Within LDA, HfZrAl4 (F-43m) is found to have a density of states within about 0.2 eV of the Fermi level of 0.356 states/eV per atom.
Within PBEsol, A15 Cr3Pt (Pm-3n) (at 2.5 GPa) is found to have a density of states within about 0.2 eV of the Fermi level of 1.398 states/eV per atom.